Calculated properties

[HSE06 hybrid DFT] wurtzite AlN (P63mc), Sc on Al's site next to a vacancy of Al, charge -1, spin 1, about Cs symmetry, nucleus: Al with 4 N at 1.87 to 1.89 Å, 1.87 Å from the atom with the most spin, mean of 2 alike (remark: the isotropic part lacks core polarization): principal ²⁷Al hyperfine value (smallest in size) = -13.5 MHz, principal ²⁷Al hyperfine value (middle in size) = -15.0 MHz, principal ²⁷Al hyperfine value (largest in size) = -15.2 MHz
[HSE06 hybrid DFT] corundum (Al2O3), (La_{Al} + Ga_{Al}) complex, charge +1, spin 1/2, about C1 symmetry, nucleus: Al with 6 O at 1.79 to 2.04 Å, 2.0 Å from the atom with the most spin (remark: the isotropic part lacks core polarization): principal ²⁷Al hyperfine value (smallest in size) = -11.3 MHz, principal ²⁷Al hyperfine value (middle in size) = -12.8 MHz, principal ²⁷Al hyperfine value (largest in size) = -13.6 MHz